We ran a collision-limit estimate on ωB97M(2)//PBE0-D3(BJ) on the gas-phase reaction Co(acac)(C2H4)2 → Co(C2H4)2 + acac (acac: acetylacetonato) (remark: not checked against measurements; far from the other functionals; a ground state's spin is unsure) and found that its log10(k∞,max/s⁻¹) at 200 °C is -11.7, its log10(k∞,max/s⁻¹) at 300 °C is -6.2 and its log10(k∞,max/s⁻¹) at 400 °C is -2.4.
When an O atom (bonded to 3 Ga; 2.78 Å from the defect) at interstitial H (charge +1; as a hydroxyl; nearest metals Ga at 2.4 Å, Ga at 2.5 Å, Ga at 2.5 Å, Zn at 2.6 Å and Zn at 2.7 Å) in amorphous Ga-Zn-O with Ga:Zn = 1:1 is calculated with r²SCAN (remark: not checked against measurements; a learned potential made the glass; without the cell's charged background, about 0.2 eV higher per unit of positive charge; with the core hole its sign may differ), the ΔEB(O 1s, initial state) with respect to the pristine-film O average is 0.57 eV and the change in the atom's initial-state O 1s binding energy on introducing the defect is 0.29 eV.
When gaseous RuF(CO)⁻ (triplet, anion of: carbonylfluororuthenium) is calculated with ωB97X-D3(BJ), the r(Ru-F) is 2.036 angstrom, the r(Ru-C) is 1.793 angstrom and the angle subtended at Ru by C and F is 180 °.
We ran HSE06 ΔSCF on r2SCAN+rVV10 geometries on a surface O atom (bonded to Si, and to Si of the adsorbate; 0.4 Å below the adsorbate-free surface's top heavy atom) beside the adsorbed product of the step O-SiPh(OMe)2* + H2O → O-SiPh(OH)(OMe)* + MeOH (earlier: SiPh(OMe)3 binds at O-H and loses OMe as MeOH) on (101) face of alpha-cristobalite SiO2 carrying 4.9 hydroxyls per square nanometre as single silanols (coverage 0.61 per nm²) (remark: its lab check passed, but had no case like this; the product may have lower forms) and found that its O 1s BE (vs. E_vac of the adsorbate-free surface, one-point calibration to experiment) is 537.75 eV and its O 1s relative binding energy (substrate line set to zero) is -0.20 eV.
When monoclinic HfO2, space group P21/c, with Si substituted on 6.25% of the cation sublattice (clamped to the polar phase's (111) plane at 0% biaxial strain, in its own lowest orientation, one quasi-random Hf30Si2O64 cell) is calculated with r²SCAN (remark: not checked against measurements; the monoclinic phase is strongly distorted), the mean static dielectric constant at fixed strain is 25.3, the static out-of-plane κ at fixed strain, long axis ≈55° and twofold axis ≈55° from the film normal, normal within its acute angle is 20.0, the average high-frequency dielectric constant ε∞ is 4.46, the smallest principal static relative permittivity, strain-clamped is 16.4, the intermediate principal value of the clamped static dielectric tensor is 23.9 and the highest principal component of the static clamped-strain permittivity is 35.7.
When the gas-phase dissociative ionization e⁻ + SiCpF → SiF + Cp⁺ + 2 e⁻ is calculated with PBE0-D3(BJ)//ωB97X-D3(BJ) (remark: not checked against measurements), the thermochemical threshold Eth(0 K) is 11.55 eV.
We ran r²SCAN on O vacancy with 2 added H atoms near the amorphous Al2O3/amorphous InGaZn4O7 interface (0.4 Å into the amorphous Al2O3 from interface 2) (remark: one site in one model; a nearby site is lower; a lower state of another sort isn't counted; includes a wider rearrangement of the stack; an unsure charge correction; a lower structure may be missing; the passivant doesn't stay bonded at the defect; not checked against measurements) and found that its total binding energy with respect to 2 isolated H atoms (positive = stable), Fermi level at the a-InGaZn4O7 valence band edge is 8.06 eV, its E_bind(2 H) referenced to free atoms, positive for binding, at EF = midgap of a-InGaZn4O7 is 6.73 eV and its total binding energy with respect to 2 isolated H atoms (positive = stable), Fermi level at the a-InGaZn4O7 conduction band edge is 5.41 eV.
When the hop of a host Si atom into an adjacent Si vacancy in orthorhombic rhodium silicide (#62) (3.09 Å jump with fractional vector 0, -1, 0) is calculated with r2SCAN + a wind-force scattering model (remark: this method missed its lab check; may be far off, as the crystal has few carriers; its sign is often wrong in transition metals; the jump passes through an intermediate minimum), the electron-wind coefficient K = Z*_wind ρ for current along the jump (negative for a push along the electron flow) is 61 μΩ·cm.
We ran ωB97M-V//ωB97X-D3(BJ) on the gas-phase dissociative ionization e⁻ + BCl3(PMe3) → BCl3⁺ + PMe3 + 2 e⁻ (remark: not checked against measurements) and found that its thermochemical threshold Eth(0 K) is 12.66 eV.
We ran PBE0-D3(BJ)//ωB97X-D3(BJ) on the gas-phase dissociative ionization e⁻ + Ge2 → Ge⁺ + Ge + 2 e⁻ (parent molecule: digermanium) (remark: not checked against measurements; an atom's spin-orbit lowering may be too small) and found that its thermochemical threshold Eth(0 K) is 10.66 eV.
We ran ωB97M-V//ωB97X-D3(BJ) on gaseous SbCl5 (name: antimony pentachloride) and found that its Cl-centred 3p character of the orbital holding the additional electron in the structurally relaxed anion is 61 %, its Sb-centred 5s character of the orbital holding the additional electron in the structurally relaxed anion is 26 %, its Sb-centred 5p character of the orbital holding the additional electron in the structurally relaxed anion is 10 % and its RMS orbital radius of the additional electron in the relaxed negative ion is 2.4 angstrom.
When an O atom (bonded to 2 In and 1 Ga at 1.82 to 2.34 Å) in amorphous In-Ga-Zn oxide (In:Ga:Zn = 4:1:1) (defect-free, quenched sample 3) is calculated with r²SCAN (remark: such values missed their lab check; a learned potential made the glass), the ¹⁷O NMR quadrupolar coupling parameter C_Q is -3.83 MHz and the quadrupole asymmetry parameter η is 0.80.
When the reaction PhMe* + O* → cyclo[C(CH2)CHCHCHCHCH]* + OH* on Mo(110) is calculated with rev-vdW-DF2 (remark: not checked against measurements), the ΔE of reaction with adsorbates at infinite separation is 0.34 eV.
We ran rev-vdW-DF2 on the reaction HiPr-amd* → iPr-amd* + H* on Al/Co-terminated CoAl(110) (HiPr-amd: N,N'-diisopropylacetamidine, iPr-amd: N,N'-diisopropylacetamidinate) (remark: this method missed its lab check) and found that its ETS − E(gas-phase reactant) is -1.01 eV.
When the reactant complex of the gas-phase reaction Si(CH3)2(N(CH3)2)2 + Si(OH)(OSiH3)3 → Si(OH)(CH3)2(N(CH3)2) + Si(OSiH3)3(N(CH3)2) (singlet; second reactant: a molecular model of a lone silanol; surface modeled: silica) is calculated with r2SCAN-D4//ωB97X-D3(BJ) (remark: not checked against measurements), the enthalpy relative to the separated reactants at 298 K is -53.5 kJ/mol.
When the reaction Hf-O + HCl → Hf-Cl + H-O of one molecule with one Hf-O bond in non-crystalline HfO2 (at one 2.21 Å bond picked for a low transition state, with the attacked Hf bonded to 7 O, and the leaving O to 3 Hf at angles of 93° and 122° to the bond) is calculated with r2SCAN on r2SCAN+rVV10 geometries (remark: the same calculation in r2SCAN+rVV10 missed its lab check on reaction energies; a learned potential made the glass; other bonds change too; the search is unsure in glasses with a metal; the molecule falls apart with no barrier; the attacked bond doesn't fully break; includes a lasting rearrangement of the glass), the net reaction energy E_rxn (reference: molecule in vacuum and empty glass matrix, negative values favorable) is 1.09 eV.
We ran CCSD(T)//ωB97X-D3(BJ) on gaseous HfH3 (name: hafnium trihydride) (remark: not checked against measurements) and found that its vertical ionization energy is 7.69 eV, its adiabatic ionization energy is 7.31 eV and its EA (vertical) is 0.51 eV.
When an O atom (of a hydroxyl; neighbours Ga at 2.08 Å (which has 5 O), Ga at 2.10 Å (5 O), Ga at 2.14 Å (5 O); H at 0.970 Å; 0.97 Å from the defect) at interstitial H (charge +1; as a hydroxyl; nearest metals Ga at 2.5 Å, Ga at 2.5 Å, Zn at 2.5 Å, Zn at 2.5 Å and Ga at 2.6 Å) in amorphous Ga-Zn-O with Ga:Zn = 5:1 is calculated with LAK ΔSCF on r2SCAN geometries (remark: a learned potential made the glass; includes a lasting rearrangement of the glass; without the cell's charged background, about 0.2 eV higher per unit of positive charge), the O 1s binding energy relative to the average for oxygen in the defect-free film is 1.70 eV.
When a C atom (bonded to N and 2 C; 4.2 Å above the adsorbate-free surface's top heavy atom) of intact adsorbed benzotriazole on bare TiN(100) (coverage 0.86 per nm²) is calculated with RPBE ΔSCF on r2SCAN+rVV10 geometries (remark: not checked against measurements; the hole is probably overscreened in this small cell; a charge-transfer final state, so the main line may lie higher), the core-level C 1s binding-energy shift (relative to C bonded to N and 2 C in gaseous benzotriazole, 1.36, 1.39 and 1.41 Å from its heavy neighbours, after adding the adsorbate-free surface's work function) is -2.63 eV.
We ran PBEsol ΔSCF on r2SCAN+rVV10 geometries on a surface Ir atom (bonded to 9 Ir, and to C of the adsorbate; 1.0 Å below the adsorbate-free surface's top heavy atom) beside intact adsorbed CF2 on Ir(111), with a quarter layer of O in fcc hollows (2×2) (coverage 0.98 per nm²) (remark: its lab check passed, but had no case like this; at best metastable, as a reacted form is lower) and found that its Ir 4f7/2 core-level binding energy relative to EF (calibrated against one experimental peak) is 60.89 eV and its Ir 4f7/2 relative binding energy (substrate line set to zero) is 0.08 eV.
When a Zn atom (bonded to 4 O; 3.58 Å from the defect) at an O vacancy (charge +2; the missing O was bonded to 1 In and 2 Zn; nearest metals Zn at 2.2 Å, In at 2.6 Å, Zn at 2.9 Å, Zn at 3.2 Å and In at 3.2 Å) in a-InGaZnO (In:Ga:Zn = 3:1:2) is calculated with LAK on r2SCAN geometries (remark: such values missed their lab check; a learned potential made the glass), the nuclear quadrupole coupling constant C_Q of ⁶⁷Zn is 20.3 MHz.
When the gas-phase reaction CrO2(OiPr)2 → CrO2(OiPr) + OiPr is calculated with PBE0-D3(BJ) (remark: not checked against measurements), the ΔH_diss(298 K) of the bond is 289.1 kJ/mol and the ΔrS(298 K, 1 bar) is 216 J/(mol K).
When the reaction Cl* + H* → HCl(g) (recombinative desorption) at neighbouring atoms of two dimers in one row (Si-Cl and Si-H) on otherwise H-covered Si(001)-2×1, with one P atom just under the site (2.36 nm² cell) is calculated with HSE06-D3(BJ)//r2SCAN+rVV10 (remark: r2SCAN+rVV10 missed its lab check on barriers; its electronic state is in doubt), the ΔE‡ is 2.00 eV and the overall energy barrier including desorption (largest rise from any state to a later one) is 2.13 eV.
When S on Si's site next to interstitial N in diamond cubic Si (Fd-3m) (charge +1, Cs symmetry, local vibrational mode: the 3rd highest of 3, mostly of atoms other than the defect's N and S) is calculated with r²SCAN, the mode KE fraction on one Si (1.76 Å from defect N) is 0.51, the mode KE fraction on one Si (1.73 Å from defect N) is 0.19, the mode KE fraction on one Si (1.71 Å from defect N) is 0.15 and the fraction of the mode's kinetic energy localized on the defect's N atom is 0.08.